First-principles data

wurtzite Al₀.₇₅Sc₀.₂₅N in which Ca replaces 4.17% of the cations and O replaces 4.17% of the anions (no applied stress, one SQS realization with cell contents Al₃₄Sc₁₂Ca₂N₄₆O₂, uniformly poled (one domain)) was studied in DFT-PBEsol (remark: the same calculation in r2SCAN+rVV10 missed its lab check), where its piezoelectric constant d33 equals 20.1 pm/V, its piezoelectric constant d31 equals -7.4 pm/V, its piezoelectric constant d15 equals -3.2 pm/V and its piezoelectric constant d33,f of a clamped film (along c) equals 11.30 pm/V. Within optB88-vdW//rev-vdW-DF2, the dissociation of adsorbed Al(N(CH₃)₂)(CH₃) into adsorbed Al(CH₃) and adsorbed N(CH₃)₂ on Al/Sc-terminated Al₃Sc(111) (remark: this method puts whole depositions too far uphill) is found to have a reaction energy (each species adsorbed separately) of 0.39 eV. Ga on C's site in 3C-SiC [F-43m] was studied in hybrid DFT (HSE06), where its distance from the Ga atom to its nearest neighbour, Si (charge +3) equals 2.26 Å, its displacement of the Ga atom from the lattice site (charge +3) equals 0.13 Å, its distance from the Ga atom to its nearest neighbour, Si (charge +2) equals 2.26 Å, its displacement of the Ga atom from the lattice site (charge +2) equals 0.00 Å, its distance from the Ga atom to its nearest neighbour, Si (charge +1) equals 2.18 Å and its displacement of the Ga atom from the lattice site (charge +1) equals 0.06 Å. Within ωB97X-D3(BJ), the gas-phase silylation CuCl + SiH2Cl2 → Cu(SiHCl2) + HCl is found to have a Cu-Si distance (new bond in the first product) of 2.24 Å, a Cu-Si Mayer bond order (new bond in the first product) of 1.05, a Hirshfeld charge on the Cu in the first product of 0.28 e, a H-Cl distance (new bond in the second product) of 1.28 Å and a H-Cl Mayer bond order (new bond in the second product) of 0.99. Within ωB97M-V//PBE0-D3(BJ), the gas-phase reaction [GaCl2I]2 → 2 GaCl2I is found to have a dissociation enthalpy at 298 K of 90.6 kJ/mol, a Gibbs energy of reaction at 298 K and 1 bar of 36 kJ/mol, a Gibbs energy of reaction at 500 K and 1 bar of -4 kJ/mol and a Gibbs energy of reaction at 700 K and 1 bar of -43 kJ/mol. Si–Sn bond oxidation in SiH₂(OH)-SnH₃ (SiGeSn model cluster) by aqueous HO₂⁻ (stepwise oxidative pathway, 1 M etchant, 3 added explicit waters) was studied in ωB97M-V/SMD//B3LYP-D4 (remark: this method missed its lab check), where its Gibbs energy of the product complex relative to the separated reactants (25 °C) equals -459.5 kJ/mol. Within HSE06 on r2SCAN geometries, a Ga atom (bonded to 4 O at 1.81 to 1.91 Å) in a-InGaZnO₄ at a low density of 5.53 g/cm³ (quenched, defect-free, sample ID 5) (remark: such values missed their lab check; a learned potential made the glass) is found to have a quadrupole coupling C_Q of ⁷¹Ga of 17.6 MHz. Substitutional Rh on the Hf site in monoclinic hafnia [P2₁/c] (charge -1, atom: Hf with 7 O at 2.06 to 2.24 Å, 3.8 Å from the defect) was studied in HSE06 ΔSCF on r2SCAN geometries (remark: such values missed their lab check, which had only other elements; the frozen core may make Hf's shifts 10 to 20% too large), where its core-level Hf 4f binding-energy shift (relative to the perfect crystal) equals -0.42 eV. Within transition-state theory on rev-vdW-DF2//r2SCAN+rVV10, the reaction PH3(g) → PH2* + H* (dissociative adsorption) at the two atoms of one dimer (bare Ge and bare Ge) on clean Si(001)-2×1, with its top two layers of Ge (2.36 nm² cell) (remark: r2SCAN+rVV10 missed its lab check on barriers) is found to have a log10 of the rate of crossing the barrier in s⁻¹ (from the gas at 1 Torr, per free site, 400 °C) of 1.1, a log10 of the rate of crossing the barrier in s⁻¹ (from the gas at 1 Torr, per free site, 600 °C) of 1.4, a log10 of the rate of crossing the barrier in s⁻¹ (from the gas at 1 Torr, per free site, 800 °C) of 1.6, a log10 of the rate of crossing the barrier in s⁻¹ (from the gas at 1 Torr, per free site, 1000 °C) of 1.9, a log10 of the rate constant of crossing the barrier in s⁻¹ (from the adsorbed state, 400 °C) of 5.6 and a log10 of the rate constant of crossing the barrier in s⁻¹ (from the adsorbed state, 600 °C) of 7.2. an O vacancy in amorphous In-Ga-Zn oxide (In:Ga:Zn = 2:1:1) (Fermi level at the conduction band minimum, against ½O2) was studied in HSE06 (relaxed in HSE06) (remark: a learned potential made the glass; not checked against measurements), where its standard deviation over samples of the lowest formation energy plus long-range migration barrier (charge +2) equals 0.26 eV. Within HSE06-D3(BJ)//r2SCAN+rVV10, the reaction O-H* + Hf(OtBu)4 → O-Hf(OtBu)3* + tBuOH (Hf(OtBu)4 = tetrakis(tert-butoxo)hafnium) at a full inhibitor layer of butylphosphonic acid (bound by BuPO3H2 + OH* → PC4H10O3* + H2O; 3.4 per nm²) on amorphous SiO2 with 4.1 OH per nm² (1.45 nm² cell) (remark: not checked against measurements; from a constrained structure, not a true saddle; one patch of a glass that a learned potential made; other bonds change too; the slab has a lower form) is found to have a transition-state energy (relative to the separated reactants) of 6.41 eV. Within optB88-vdW//r2SCAN+rVV10, the reaction SiCl4 → SiCl3* + Cl* (opening one of the surface's Si-Si bonds) on Cl-passivated Si(100)-2×1 with each dimer atom bonded to one Cl (A = 1.18 nm² per cell) (remark: not checked against measurements) is found to have a reaction energy (from the separated reactants to the adsorbed products, with the surface annealed) of 1.63 eV. Within hybrid DFT (HSE06), L12 Pt3Zn [Pm-3m] (r2SCAN structure) is found to have a ballistic conductance per area (across the (001) plane) of 0.997 ×10¹⁵ S/m², a ballistic conductance per area (across the (110) plane) of 0.990 ×10¹⁵ S/m² and a ballistic conductance per area (across the (111) plane) of 1.01 ×10¹⁵ S/m². the ScCl(SH) + Cl channel of gas-phase ScCl₂(SH) dissociation was studied in PBE0-D3(BJ)//ωB97X-D3(BJ) (remark: not checked against measurements), where its bond dissociation energy at 0 K equals 5.15 eV. An O atom (bonded to 3 Al at 1.78 to 1.85 Å; 2.5 Å from the defect's centre; 0.7 Å into the amorphous Al2O3 from the interface) at interstitial H (charge -1; 0.3 Å into the amorphous SiO2 from the interface) in a stack of bilayer of a-Al₂O₃ on top of a-SiO₂ was studied in HSE06 ΔSCF (remark: atoms' shifts narrowly missed their lab check; one small model of the interface; includes a wider rearrangement of the stack; atoms move off their sites), where its core-level O 1s binding-energy shift (relative to the same atom without the defect) equals -1.55 eV. atomic H adsorbed on Rh(111) precovered with 4.0 CH per nm² (1.01 nm² cell) was studied in RPBE//rev-vdW-DF2 (remark: the same calculation in rev-vdW-DF2 missed its lab check on clean surfaces), where its formation energy (against H2(g)) equals -0.34 eV and its change in adsorption energy from the clean surface (positive if weaker) equals 0.04 eV. the gas-phase dissociative electron attachment e⁻ + HfBr(NMe2) → Hf(NMe2) + Br⁻ was studied in PBE0-D3(BJ)//ωB97X-D3(BJ) (remark: not checked against measurements; the spin-orbit correction may lower a closed shell slightly too much), where its thermochemical threshold energy at 0 K equals 1.29 eV. the reaction H2O* + O* → 2 OH* on Si-terminated tetragonal WSi2(112) was studied in harmonic transition-state theory on optB88-vdW//rev-vdW-DF2 (remark: the same calculation in rev-vdW-DF2 missed its lab check on barriers; the surface itself rearranges), where its log10 of the backward rate constant in s⁻¹ (300 °C, per site at unit coverages) equals 0.8. monoclinic (P21/c) HfO2 with Al on 12.5% of the cation sites and F on 6.25% of the anion sites (stress-free, one quasi-random Hf28Al4O60F4 cell) was studied in r2SCAN+rVV10, where its mean Bader charge of Al equals 2.60 e, its mean Bader charge of Hf equals 2.73 e, its mean Bader charge of O equals -1.39 e and its mean Bader charge of F equals -0.85 e. Within r2SCAN-D4//ωB97X-D3(BJ), the RuHF + H channel of gas-phase RuH₂F dissociation (remark: not checked against measurements; a species has a lower, rearranged form; a ground state's spin is unsure) is found to have a bond dissociation energy at 0 K of 2.47 eV. Within LAK, interstitial O in a stack of amorphous Ta2O5 between TiN(001) electrodes (1.9 Å from the electrode's outer plane at interface 1, 8.6×10¹³ per cm²) (remark: one site in one model; the defect moves or rebonds away from this site) is found to have a number of Bader electrons that the electrode gains from the defect of -0.72 and a Bader charge of the O atom of -1.27 e. Within r2SCAN-D4//ωB97X-D3(BJ), the CCl₂I + Br channel of gas-phase CCl₂BrI dissociation (remark: not checked against measurements) is found to have a bond dissociation energy at 0 K of 2.05 eV. the gas-phase ion-pair formation e⁻ + RuCl(CO)4 → Ru(CO)4⁺ + Cl⁻ + e⁻ was studied in PBE0-D3(BJ)//ωB97X-D3(BJ) (remark: not checked against measurements), where its thermochemical threshold energy at 0 K equals 6.79 eV. tetragonal Hf₀.₅Zr₀.₅O₂ in P42/nmc with La at 6.25% and Ge at 3.12% of the cation sites and O vacancies at 1.56% of the O sites for charge neutrality (fully relaxed, single Zr₁₅Hf₁₄La₂GeO₆₃ SQS) was studied in HSE06 on r2SCAN+rVV10 geometries (remark: the same calculation in r2SCAN+rVV10 missed its lab check), where its energy relative to the polar Pca21 phase equals -11.4 meV per formula unit. the gas-phase dissociative ionization e⁻ + Zr(CH2SiMe3)Cl3 → ZrCl3⁺ + CH2SiMe3 + 2 e⁻ was studied in r2SCAN-D4//ωB97X-D3(BJ) (remark: not checked against measurements), where its thermochemical threshold energy at 0 K equals 10.78 eV. An O atom (bonded to 2 In and 2 Zn; 2.83 Å from the defect) at an O vacancy holding one H (charge -1; as H on metal; the missing O was bonded to 1 In, 1 Ga and 2 Zn; nearest metals In at 1.9 Å, Ga at 1.9 Å, Zn at 2.4 Å, Zn at 2.4 Å and Zn at 3.4 Å) in amorphous oxide with a metal composition of In:Ga:Zn = 2:1:3 was studied in LAK on r2SCAN geometries (remark: such values missed their lab check; a learned potential made the glass; it may ionize in a larger cell; metals trap two of the electrons, and in HSE06 such forms are almost never as stable as charge +1), where its quadrupole coupling C_Q of ¹⁷O equals 4.25 MHz. Within ωB97M-V/SMD//B3LYP-D4, Si-Si bond cleavage in Si(OH)₃-SiH₃ (a cluster model of silicon) by F⁻ in aqueous solution (no further explicit waters, etchant at 1 mol/L, associative path) (remark: this method missed its lab check; with so few waters the separated reactants lie too high, so the etchant seems too reactive) is found to have a Gibbs energy of the product complex relative to the separated reactants (25 °C) of -143.8 kJ/mol. 4H-SiC (P63mc) with a substitutional Al concentration of 3.0×10²¹/cm³ (6.25% of Si lattice sites) (neutral impurity under periodic boundary conditions, hexagonal-layer site surrounded by 4 C, site-symmetry group 3m, cell held at the undoped r2SCAN lattice, without spin-orbit coupling) was studied in HSE06 on r2SCAN geometries (remark: not checked against measurements; another form is close in energy, and other methods may prefer it), where its shift of the valence band edge on doping (aligned at the host's cores) equals 0.346 eV, its spectral weight kept by the valence band edge equals 76 %, its share of the valence band edge on Al equals 6.0 %, its shift of the conduction band edge on doping (aligned at the host's cores) equals 0.126 eV, its spectral weight kept by the conduction band edge equals 99 % and its share of the conduction band edge on Al equals 1.7 %. CF4 adsorbed on bare Ge(100), with buckled dimers (p(2×2)) (coverage 0.78 per nm², intact) was studied in RPBE-D3//r2SCAN+rVV10 (remark: the same calculation in r2SCAN+rVV10 missed its lab check), where its adsorption energy (negative if bound) equals -0.10 eV. Within r2SCAN+rVV10, a 3-layer stack of BN in Ab Bc Ab stacking (sites lettered from the bottom, anions in capitals, doped by two symmetric gates, carriers at 300 K, atoms held fixed) (remark: not checked against measurements; rough if the carriers fill a light pocket) is found to have a Fermi level minus the valence band maximum with 3×10¹³ holes per cm² of -5 meV, a Fermi level minus the valence band maximum with 1×10¹³ holes per cm² of 31 meV and a Fermi level minus the valence band maximum with 0.3×10¹³ holes per cm² of 64 meV. Within DFT (r2SCAN), the bcc Mo(110) / 7.1 N atoms per nm² / bcc W(110) junction (bottom → top, ε_max = 0.3%, close-packed rows ∥) (remark: an idealized interface) is found to have a net Bader charge per area of the N of -10.8 e/nm². Within RPBE on rescaled r2SCAN geometries, IrAl [Pm-3m] (remark: not checked against measurements) is found to have a bulk ballistic conductance per area at 300 K (along [1-21]) of 0.326 ×10¹⁵ S/m².